| Crystal | Space group | Theory | Formation energy from the elements [eV atom⁻¹] |
|---|---|---|---|
| rhombohedral CaLa<sub>3</sub>ON<sub>3</sub> | R3m, no. 160 | r²SCAN+rVV10 | -1.97 |